| compound | symmetry | case | method | remark | result |
|---|---|---|---|---|---|
| gas-phase reaction BH2I → BHI + H | - | - | optB88-vdW//PBE0-D3(BJ) | not checked against measurements | ΔrH(298 K) 423.8 kJ/mol |
| hafnia | P2₁/c | baddeleyite form, lattice parameters a < b < c, monoclinic angle β = 100°, under (011)[100] shear stress only | RPBE | the same calculation in r2SCAN missed its lab check; the functionals may not fail in the same way | ideal shear strength (ISS) taken as the first peak in true stress 6.40 GPa |
| amorphous SiO₂ functionalized with Si-CH₃ at 4.1 groups per nm² | - | etch step (*O)3Si(CH3) + HF(g) + H2O(g) → (*O)2SiF(CH3) + *OH + H2O(g) (HF breaking the Si-O back bond, with H2O as the proton's relay), Si site with initial Si-O bond lengths of 1.62, 1.64 and 1.67 Å and Si-C of 1.85 Å, cleavage of the 1.62 Å bond, 1.45 nm² surface cell | rev-vdW-DF2//r2SCAN+rVV10 | r2SCAN+rVV10 missed its lab check on barriers; a better way to the gas may need less; may include the release of crowding strain; one patch of a glass that a learned potential made; one site of one small amorphous model | overall Ea (max. rise from any state to a later one, incl. desorption) 0.90 eV |
| amorphous Al2O3 with 7.2 F per nm² | - | F atom (in F3Si; bonded to Si, and to Al of the surface) of reacted SiF4 (split into F3Si (on Al, F and O) and F (on Al)), coverage 0.90 per nm² | HSE06 ΔSCF on r2SCAN+rVV10 geometries | its lab check passed, but had no case like this; one small patch, and a learned potential made the glass; the surface is metastable, as it has a lower form; other products may be lower | EB(F 1s) (adsorbate-free surface E_vac = 0, calibrated to one experimental line) 693.48 eV |